Simulation summary

monoclinic LaSbP2 (space group Cm, monoclinic) was studied in DFT-r2SCAN, where its avg. Bader vol. (La) equals 21.3 Å^3, its avg. Bader vol. (Sb) equals 24.8 Å^3 and its avg. Bader vol. (P) equals 26.5 Å^3.
Sr2CuIn3 (space group Fmmm) was studied in DFT-r2SCAN, where its avg. Bader vol. (Sr) equals 20.7 Å^3, its avg. Bader vol. (Cu) equals 24.9 Å^3 and its avg. Bader vol. (In) equals 34.7 Å^3.
rhombohedral EuY2Cu2Al7 (space group R-3m, rhombohedral) was studied in DFT-r2SCAN, where its avg. Bader vol. (Eu) equals 19.6 Å^3, its avg. Bader vol. (Y) equals 17.0 Å^3, its avg. Bader vol. (Cu) equals 21.3 Å^3 and its avg. Bader vol. (Al) equals 18.3 Å^3.
Within DFT-r2SCAN, orthorhombic MgCuGa2 (space group Cmcm, orthorhombic) is found to have an avg. Bader vol. (Mg) of 6.4 Å^3, an avg. Bader vol. (Cu) of 17.8 Å^3 and an avg. Bader vol. (Ga) of 19.7 Å^3.
orthorhombic Zr6Ru5Zn (space group Immm, orthorhombic) was studied in DFT-r2SCAN, where its avg. Bader vol. (Zr) equals 13.5 Å^3, its avg. Bader vol. (Ru) equals 22.4 Å^3 and its avg. Bader vol. (Zn) equals 17.1 Å^3.
triclinic C11H16N4O2S (space group P-1, triclinic) was studied in r²SCAN+rVV10, where its avg. Bader vol. (C) equals 9.3 Å^3, its avg. Bader vol. (H) equals 5.4 Å^3, its avg. Bader vol. (O) equals 16.6 Å^3, its avg. Bader vol. (N) equals 13.8 Å^3 and its avg. Bader vol. (S) equals 24.8 Å^3.
Within r²SCAN+rVV10, Ba2SnS4 (space group Pna21) is found to have an avg. Bader vol. (Ba) of 27.8 Å^3, an avg. Bader vol. (Sn) of 17.5 Å^3 and an avg. Bader vol. (S) of 33.7 Å^3.
Within DFT-r2SCAN, tetragonal Ta2Ir2Au (space group P4/mbm, tetragonal) is found to have an avg. Bader vol. (Ta) of 12.7 Å^3, an avg. Bader vol. (Ir) of 19.3 Å^3 and an avg. Bader vol. (Au) of 20.4 Å^3.
La8In2Bi (space group C2/m) was studied in DFT-r2SCAN, where its avg. Bader vol. (La) equals 30.9 Å^3, its avg. Bader vol. (In) equals 37.5 Å^3 and its avg. Bader vol. (Bi) equals 45.2 Å^3.
Within DFT-r2SCAN, orthorhombic SrCa2Au2 (space group Cmc21, orthorhombic) is found to have an avg. Bader vol. (Sr) of 23.4 Å^3, an avg. Bader vol. (Ca) of 16.5 Å^3 and an avg. Bader vol. (Au) of 47.9 Å^3.
Within DFT-r2SCAN, cubic Ti6PtSn (space group Pm-3, cubic) is found to have an avg. Bader vol. (Ti) of 13.0 Å^3, an avg. Bader vol. (Pt) of 28.8 Å^3 and an avg. Bader vol. (Sn) of 27.2 Å^3.
Within r²SCAN+rVV10, monoclinic Tl2Pu2TeSe6 (space group C2/m, monoclinic) is found to have an avg. Bader vol. (Tl) of 31.6 Å^3, an avg. Bader vol. (Pu) of 21.8 Å^3, an avg. Bader vol. (Te) of 22.4 Å^3 and an avg. Bader vol. (Se) of 34.6 Å^3.